DFT results

| crystal | space group | case | functional | calculated band-gap energy [eV] |
|---|---|---|---|---|
| BiMgCsCl6 | P312, #149 | at 3 GPa | HSE06 | 4.83 |